ordered MgSe0.125S0.125Te0.75 (space group No. 6) / LDA / hole mass (harmonic mean over directions) 0.655 m_e
In3Al2N4As (space group No. 160), -3% biaxial strain in the (10-10) plane, other dimensions held / PBEsol / mean distance to the nearest neighbour 2.008 Å / shortest distance from In to its first shell of neighbours 2.095 Å / longest distance from In to its first shell of neighbours 2.145 Å
Rb2ZrClI3Br2 (space group Cm), +1% uniaxial strain along [001] / HISS / volume 40.1 Å³/atom
manganese mercury telluride (Mn3HgTe4) (space group No. 6) / r²SCAN (remark: not the ground state) / mean distance from the Mn site to its 4 nearest neighbours 2.757 Å